According to optB88-vdW, InS (R-3m) (remark: doubtful: it includes the strain energy of another functional's geometry) has an energy relative to the Pnnm structure of 14.59 meV/atom.

At the B3PW91 level, CaCl<sub>2</sub> (P4<sub>2</sub>/mnm) (remark: doubtful: it includes the strain energy of another functional's geometry) shows an energy relative to the Pnnm structure of -1.81 meV/atom.